First-principles data

Task: estimate the r²SCAN on HSE06 geometries result for a Mg–Si defect pair (Mg_Si–Si_C) in 4H-SiC (4H polytype, charge -1, spin 1/2, on the quasi-cubic site of C and the quasi-cubic site of Si, about C3v symmetry, nucleus: C with 4 Si at 1.87 to 1.89 Å, 5.8 Å from the atom with the most spin, mean of 6 alike).
Answer: net spin within the atom's Voronoi cell 0.003 electrons

Task: estimate the DD-PBE0 on HSE06 geometries result for an Al–Nb defect pair (Al_Hf–Nb_Hf) in monoclinic HfO2 (charge +1, spin 1/2, about C1 symmetry, nucleus: Al with 6 O at 1.84 to 2.09 Å, part of the defect, 2.07 Å from the atom with the most spin) (remark: a lower, rearranged state exists).
Answer: net spin within the atom's Voronoi cell -0.008 electrons